DFT results

Compound & Space group & System & Theory & Remark & Result \\
\hline
Li$_2$AgBiBr$_6$ & #146 & (0001) in-plane biaxial strain of +3% & GGA-PBEsol & - & static dielectric constant 15.7 \\
MgZnGeSe$_4$ & #82 & - & SevenNet-l3i5 (machine-learned potential) & - & elastic constant C44 21.65 GPa; highest zone-centre vibration of the computed cell 281.4 cm⁻¹; Poisson's ratio (Hill average) 0.294; longitudinal speed of sound in a polycrystal 3.568 km/s; transverse speed of sound in a polycrystal 1.927 km/s; elastic Debye temperature 216.2 K \\
CsAgSnCl6 & P312 & +4.5% shear strain between [11-20] and [1-100] & PET-MAD-S 1.6 (machine-learned potential) & - & energy relative to the unstrained cell 0.723 meV/atom; shear stress 0.145 GPa \\
MgIn2Te4 & P-42m & - & BLYP & - & hole mass (harmonic mean over directions) 0.292 m_e; shear modulus (Hill average) 11.89 GPa; Young's modulus (Hill average) 29.80 GPa; elastic constant C11 31.41 GPa; elastic constant C12 17.50 GPa \\
BaPbHf2O6 & Imm2 & - & GGA-PBEsol & - & shear modulus (Hill average) 71.68 GPa; Young's modulus (Hill average) 185.2 GPa; Poisson's ratio (Hill average) 0.291; longitudinal speed of sound in a polycrystal 5.128 km/s; transverse speed of sound in a polycrystal 2.782 km/s \\
Ca$_4$SnTe$_5$ & #139 & - & r2SCAN+SOC & doubtful: it includes the strain energy of another functional's geometry & formation energy -1.57 eV/atom \\
K$_2$LiIrH$_6$ & #164 & - & HSE & - & theoretical smallest direct gap 4.662 eV \\
Sr$_2$Au$_2$CoO$_2$S$_2$ & #139 & - & PBEsol+SOC & - & density of states within about 0.2 eV of the Fermi level 0.431 states/eV per atom; largest spin moment on one atom 1.954 μB; largest orbital moment on one atom, in size 0.102 μB \\